ZnHgSe2 [I-42d, tetragonal] by HSE06 -> mass density 6.750 g/cm³, mean distance to the closest neighbouring atom 2.524 Å, lattice parameter a 5.950 Å, length of lattice vector c 11.79 Å, average distance from Hg to its 4 nearest neighbors 2.668 Å
Cd6Se5S [P31m, trigonal] by r²SCAN -> mass density 5.394 g/cm³, mean distance to the closest neighbouring atom 2.610 Å, lattice parameter a 7.465 Å, length of lattice vector c 7.026 Å, average distance from S to its 4 nearest neighbors 2.555 Å, average distance from Se to its 4 nearest neighbors 2.655 Å
AlGa3N3Sb [Amm2, orthorhombic] by r²SCAN -> mass density 5.679 g/cm³, mean distance to the closest neighbouring atom 2.041 Å, lattice parameter a 3.264 Å, lattice constant b 7.070 Å, length of lattice vector c 10.13 Å, average distance from the N site to its 4 nearest neighbors 2.036 Å
VGaLi2O4 [I-4, tetragonal] by HSE06 -> mass density 3.718 g/cm³, mean distance to the closest neighbouring atom 1.894 Å, lattice parameter a 4.467 Å, length of lattice vector c 8.889 Å, average distance from the V site to its 4 nearest neighbors 1.896 Å
VW2Ta3 [P4/mmm, tetragonal] by r²SCAN -> mass density 16.16 g/cm³, mean distance to the closest neighbouring atom 2.770 Å, lattice parameter a 3.214 Å, length of lattice vector c 9.565 Å, average distance from the V site to its 8 nearest neighbors 2.760 Å
CuAgNa2Se2 [P-6m2, hexagonal] by r²SCAN -> mass density 4.868 g/cm³, mean distance to the closest neighbouring atom 2.721 Å, lattice parameter a 4.321 Å, length of lattice vector c 7.919 Å, average distance from the Cu site to its 3 nearest neighbors 2.495 Å
Al4V2Y [I4/mmm, tetragonal] by r²SCAN -> mass density 4.240 g/cm³, mean distance to the closest neighbouring atom 2.660 Å, lattice parameter a 6.720 Å, length of lattice vector c 5.181 Å, average distance from the V site to its 10 nearest neighbors 2.721 Å
V2TiZrS8 [C2/m, monoclinic] by r²SCAN+D3(BJ) -> mass density 3.606 g/cm³, mean distance to the closest neighbouring atom 2.403 Å, lattice parameter a 11.42 Å, lattice constant b 6.799 Å, length of lattice vector c 8.196 Å, lattice angle β of the conventional cell 134.0 degrees